compound	space group	system	theory	remark	result
1T-hafnium(IV) sulfide	P-3m1	Cr at the Hf position	DD-RSH-CAM	this charge state isn't settled	shortest Cr–S bond length, q = 0 2.45 angstrom; Cr dopant offset from the lattice site at q = 0 0.00 angstrom; shortest Cr–S bond length, q = -1 2.46 angstrom; Cr dopant offset from the lattice site at q = -1 0.00 angstrom
2H-moly disulfide	P63/mmc	Cr interstitial	HSE06	this charge state isn't settled	shortest Cr–S bond length, q = +2 2.42 angstrom; shortest Cr–S bond length, q = +1 2.47 angstrom; shortest Cr–S bond length, q = -2 2.45 angstrom